First-principles data

the gas-phase reaction SbH2(OMe) → SbH3 + HCHO by r²SCAN-D4//PBE0-D3(BJ) (remark: not checked against measurements) => activation enthalpy at 298 K (one step) 225.6 kJ/mol
reaction SiCl₄(g) + SiHCl₃(g) → Si₂Cl₆(g) + HCl(g) by CCSD(T)//ωB97X-D3(BJ) (remark: not checked against measurements) => activation enthalpy at 298 K (from separated reactants, singlet path) 305.5 kJ/mol
abstraction MoO₂Cl₂(g) + CH₃(g) → MoO₂Cl(g) + CH₃Cl(g) by CCSD(T)//ωB97X-D3(BJ) (remark: the same calculation in ωB97M-V missed its lab check on activation energies; its basis overbinds saddles with such heavy atoms, so the barrier is probably too low) => activation enthalpy at 298 K (from separated reactants, doublet path) 70.6 kJ/mol
gas-phase reaction HfCp2Cl2 + B(OH)(OSiH3)2 → Hf(OB(OSiH3)2)CpCl2 + CpH, second reactant: a molecular model of boron's hydroxyl; surface modeled: silica by r²SCAN-D4//ωB97X-D3(BJ) (remark: not checked against measurements; part of the path wasn't followed, so the barrier may be higher) => activation enthalpy at 298 K (from separated reactants, singlet path) 52.8 kJ/mol
gas-phase reaction MoF₆ + HI → MoF₅I + HF by ωB97M-V//ωB97X-D3(BJ) (remark: this method missed its lab check on activation energies) => activation enthalpy at 298 K (from separated reactants, singlet path) 107.4 kJ/mol
gas-phase reaction SiCl(CH3)3 + cyclo[NHSiH2NHSiH2] → Si(CH3)3(cyclo[NSiH2NHSiH2]) + HCl, second reactant: a molecular model of a silazane ring of two Si; surface modeled: silicon nitride by CCSD(T)//ωB97X-D3(BJ) (remark: not checked against measurements; a structure keeps a stray imaginary mode) => activation enthalpy at 298 K (from separated reactants, singlet path) 109.9 kJ/mol
the gas-phase reaction ReF6 + H2O → ReF5(OH) + HF by CCSD(T)//PBE0-D3(BJ) (remark: not checked against measurements; spin-orbit coupling is treated only roughly; the barrier from the reactants' complex may be much higher) => activation enthalpy at 298 K (one step, from separated reactants) 68.5 kJ/mol
gas-phase reaction CH3CH2OH + Si(OCH3)(OSiH3)3 → CH3OH + Si(OSiH3)3(OCH2CH3), second reactant: a molecular model of a methoxy group; surface modeled: silica by r²SCAN-D4//ωB97X-D3(BJ) (remark: not checked against measurements) => activation enthalpy at 298 K (from separated reactants, singlet path) 60.3 kJ/mol
homogeneous gas reaction SiCl₄ + SiCl₂ → Si₂Cl₆ (bond insertion) by ωB97M-V//ωB97X-D3(BJ) (remark: this method missed its lab check on activation energies) => activation enthalpy at 298 K (from separated reactants, singlet path) 57.1 kJ/mol
gas-phase reaction Zn(OtBu)2 + H2O → Zn(OH)(OtBu) + tBuOH by CCSD(T)//PBE0-D3(BJ) (remark: not checked against measurements; the saddle lies below the separated products; the reactants first form a complex; the barrier from the reactants' complex may be much higher) => activation enthalpy at 298 K (one step, from separated reactants) -26.6 kJ/mol
the gas-phase ligand exchange Ru(C2H5)Cp(CO)2 + SiH2Cl2 → RuHCp(CO)2 + SiHCl2CH2CH3 by PBE0-D3(BJ)//ωB97X-D3(BJ) (remark: not checked against measurements; part of the path wasn't followed, so the barrier may be higher) => activation enthalpy at 298 K (from separated reactants, singlet path) 160.2 kJ/mol
gas-phase reaction Ni(CH2CHCH2)Cp → NiHCp + CH2CCH2 by PBE0-D3(BJ) (remark: the same calculation in ωB97M-V missed its lab check on main-group barriers; the saddle lies below the separated products; a bond opens before this saddle, over an unknown barrier; the products need a change of spin) => activation enthalpy at 298 K (one step) 143.5 kJ/mol, activation entropy at 298 K and 1 bar (one step) 12 J/(mol K)
gas-phase reaction AlEt3 + NH3 → AlEt2(NH2) + C2H6 by ωB97M-V//PBE0-D3(BJ) (remark: not checked against measurements; the barrier from the reactants' complex may be much higher) => activation enthalpy at 298 K (one step, from separated reactants) 12.4 kJ/mol, Gibbs energy of activation at 298 K and 1 bar (one step, from separated reactants) 58 kJ/mol, Gibbs energy of activation at 500 K and 1 bar (one step, from separated reactants) 89 kJ/mol, Gibbs energy of activation at 700 K and 1 bar (one step, from separated reactants) 119 kJ/mol
the gas-phase reaction SiH3(NiPr2) + NH3 → SiH2(NH2)(NiPr2) + H2 by r²SCAN-D4//PBE0-D3(BJ) (remark: not checked against measurements; the barrier from the reactants' complex may be much higher) => activation enthalpy at 298 K (one step, from separated reactants) 135.7 kJ/mol
gas-phase reaction P(OtBu)3 + NH3 → P(NH2)(OtBu)2 + tBuOH by r²SCAN-D4//PBE0-D3(BJ) (remark: not checked against measurements; the barrier from the reactants' complex may be much higher) => activation enthalpy at 298 K (one step, from separated reactants) 140.9 kJ/mol
gas-phase reaction GeH3(hmds) → GeH2 + SiMe3(NHSiMe3), hmds: bis(trimethylsilyl)amido by PBE0-D3(BJ) (remark: not checked against measurements) => activation enthalpy at 298 K (one step) 216.2 kJ/mol, activation entropy at 298 K and 1 bar (one step) -1 J/(mol K)
the gas-phase reaction GeH3(iPr) → GeH4 + propene by PBE0-D3(BJ)//ωB97M-V (remark: not checked against measurements) => activation enthalpy at 298 K (one step) 381.7 kJ/mol
gas-phase reaction W(NtBu)2(OtBu)2 → W(NtBu)2(OH)(OtBu) + Me2C=CH2 by PBE0-D3(BJ)//ωB97M-V (remark: not checked against measurements) => activation enthalpy at 298 K (one step) 210.7 kJ/mol
gas-phase reaction Ge(OEt)4 + H2O → Ge(OH)(OEt)3 + EtOH by r²SCAN-D4//PBE0-D3(BJ) (remark: not checked against measurements; the barrier from the reactants' complex may be much higher) => activation enthalpy at 298 K (one step, from separated reactants) 36.7 kJ/mol
gas-phase reaction Al(CH3)ClF → AlF + CH3Cl by CCSD(T)//PBE0-D3(BJ) (remark: the same calculation in ωB97M-V missed its lab check on main-group barriers; a large T1 diagnostic; a bond opens before this saddle, over an unknown barrier) => activation enthalpy at 298 K (one step) 436.4 kJ/mol
gas-phase reaction Hf(nBu)Cl3 → HfHCl3 + C4H8, C4H8: 1-butene by ωB97M(2)//PBE0-D3(BJ) (remark: not checked against measurements; the saddle lies below the separated products) => activation enthalpy at 298 K (one step) 113.2 kJ/mol
gas-phase reaction ZrCl3(NHEt) → ZrCl3(NH2) + C2H4 by CCSD(T)//PBE0-D3(BJ) (remark: not checked against measurements) => activation enthalpy at 298 K (one step) 306.8 kJ/mol
gas-phase reaction HfCp2Cl2 + SiH3NHSiH3 → Hf(N(SiH3)2)Cp2Cl + HCl, second reactant: a molecular model of an imide bridge; surface modeled: silicon nitride by PW6B95-D3(BJ)//ωB97X-D3(BJ) (remark: not checked against measurements; the saddle lies below the separated products) => activation enthalpy at 298 K (from separated reactants, singlet path) 56.5 kJ/mol
gas-phase abstraction WH2Cp2 + H → WHCp2 + H2 by PW6B95-D3(BJ)//ωB97X-D3(BJ) (remark: the same calculation in ωB97M-V missed its lab check on activation energies; strong spin-orbit coupling is left out) => activation enthalpy at 298 K (from separated reactants, doublet path) -53.2 kJ/mol